Calculated properties

formula  symmetry  theory  occupation n_3d per Ni atom  EF-referenced center of mass of the occupied Ni 3d partial DOS [eV]  occupation n_4d per Pd atom  EF-referenced center of mass of the occupied Pd 4d partial DOS [eV]  occupation n_4p per Se atom  EF-referenced center of mass of the occupied Se 4p partial DOS [eV]
Ni5PdSe12  C2/m  r²SCAN+rVV10  8.6  -2.94  8.7  -4.25  4.3  -3.70